crystal, symmetry, case, theory, remark, result
AgNiO2, C2/c, "(001) surface, 9.9 Å film", HSE06, -, maximum local spin moment 0.948 Bohr magnetons
GdVO3(100) surface, Pnma, 8.4 Å thick layer, HSE06, not the ground state, maximum local spin moment 6.947 Bohr magnetons
TaRuO4(110) surface, I4_1md, 9.6 Å thick layer, r2SCAN+rVV10, -, maximum local spin moment 0.779 Bohr magnetons
Cs2RuCl6, Fm-3m, "(110) surface, 10.7 Å film", HISS, -, maximum local spin moment 1.652 Bohr magnetons
Rb2Co2NiS4, Fmmm, "(110) surface, 9.8 Å film", r²SCAN, -, maximum local spin moment 1.752 Bohr magnetons
NbVSe4, C2/m, -, HSE12s, -, maximum local spin moment 1.893 Bohr magnetons
Li2CrCl4, C2/c, -, LAK, not the ground state, maximum local spin moment 3.746 Bohr magnetons
Ba2PrSbO6, R-3, -, HISS, -, maximum local spin moment 1.886 Bohr magnetons
Rb3CrH6(110) surface, Fm-3m, 12.3 Å thick layer, r²SCAN, -, maximum local spin moment 2.346 Bohr magnetons
Y3Fe4B4C3, I4/mmm, -, HISS, -, maximum local spin moment 2.474 Bohr magnetons
CsErS2(11-20) surface, R-3m, 4.0 Å thick layer, TASK, -, maximum local spin moment 2.882 Bohr magnetons
CuAsF5, C2/c, -, r2SCAN+D3(BJ), not the ground state, maximum local spin moment 0.788 Bohr magnetons
PbCo2F6, P-31m, -, MVS, -, maximum local spin moment 2.784 Bohr magnetons
MnTe2, P-3m1, "substitutional Ti impurity at the Mn site, 1 in every 9 substituted", HSE06, -, maximum local spin moment 4.016 Bohr magnetons
Li2EuGeS4, I-42m, "(100) surface, 6.5 Å film", PBEsol, -, maximum local spin moment 6.815 Bohr magnetons
EuTiO3Cl, -, "(100)-cut slab, ~9 Å thick, outermost O replaced by Se", PBEsol, -, maximum local spin moment 6.220 Bohr magnetons
LiNd2O3H, Immm, -, PBEsol+SOC, -, maximum local spin moment 2.797 Bohr magnetons; largest magnitude of the atomic orbital moment μL 1.914 Bohr magnetons
Gd3CoAlS7, P63, -, r²SCAN, -, maximum local spin moment 6.774 Bohr magnetons
Rb3Mn2Br7, I4/mmm, -, PBEsol, not the ground state, maximum local spin moment 4.470 Bohr magnetons
Mn2Cr3AlSe8, R-3m, -, PBEsol, -, maximum local spin moment 4.012 Bohr magnetons
CuMnBiSe3(010) surface, P2_1/m, 5.9 Å thick layer, r²SCAN, not the ground state, maximum local spin moment 4.037 Bohr magnetons
GdMnO3(100) surface, Pnma, 11.1 Å thick layer, r²SCAN, not the ground state, maximum local spin moment 6.942 Bohr magnetons
CsInVCl6, P312, -, PBEsol, not the ground state, maximum local spin moment 2.387 Bohr magnetons
VGa2O4, Imma, -, HISS, -, maximum local spin moment 2.367 Bohr magnetons
CsGdTe4(100) surface, P4/nbm, 6.8 Å thick layer, HSE06, -, maximum local spin moment 7.095 Bohr magnetons
RaRhF6(11-20) surface, R-3m, 7.6 Å thick layer, r²SCAN, -, maximum local spin moment 0.631 Bohr magnetons
CaCr2Se4, P2/m, -, r²SCAN, -, maximum local spin moment 3.091 Bohr magnetons
CuZnF5, C2/c, -, r²SCAN, not the ground state, maximum local spin moment 1.232 Bohr magnetons
RbCrI3, C2/m, -, HSE06, -, maximum local spin moment 3.856 Bohr magnetons
CeSI, Pbca, -, PBEsol+SOC, -, maximum local spin moment 0.870 Bohr magnetons; largest magnitude of the atomic orbital moment μL 0.961 Bohr magnetons
U2N2Te(101) surface, I4/mmm, 7.3 Å thick layer, HSE06, -, maximum local spin moment 1.593 Bohr magnetons
tetragonal perovskite SnTiO3, P4mm, "Al substituting for Sn, 1 in 8", r²SCAN, -, maximum local spin moment 0.101 Bohr magnetons